First-principles data

According to HISS, RuTaCN (Amm2) has a volume of 10.3 Å^3/atom. At the r²SCAN level, InAl4P4Sb (R3m) shows a volume of 23.2 Å^3/atom. At the revTPSS level, MgGeN2 (R-3m) shows a volume of 13.7 Å^3/atom. At the LDA level, CdHg6Se5Te2 (R3m) shows a volume of 29.7 Å^3/atom. At the SevenNet-0 (machine-learned potential) level, MgCdPbSiPAs3 (P1) shows a volume of 27.1 Å^3/atom. At the HSE06 level, Ba3PbSn2O9 (P-3m1) shows a volume of 14.5 Å^3/atom. At the r²SCAN level, NbSiP (P4/nmm) shows a volume of 15.2 Å^3/atom. According to r²SCAN, ZnY2ScC (P4/mmm) has a volume of 21.5 Å^3/atom. At the TM level, Pt2CuGa (Pmmm) shows a volume of 13.8 Å^3/atom. According to SevenNet-l3i5 (machine-learned potential), CsK2Br3 (P-3m1) has a volume of 41.8 Å^3/atom. At the PBEsol level, Pd7Ag (Fm-3m) shows a volume of 14.8 Å^3/atom. According to SevenNet-l3i5 (machine-learned potential), InAg2Sb (Pmmm) has a volume of 23.3 Å^3/atom.